DFT results

formula	symmetry	functional	remark	formation energy [eV/atom]
SrMgGe	Pnma	optPBE-vdW	doubtful: it includes the strain energy of another functional's geometry	-0.59
KNaLiLaI6	R3, rhombohedral	BLYP+D3(BJ)	-	-1.96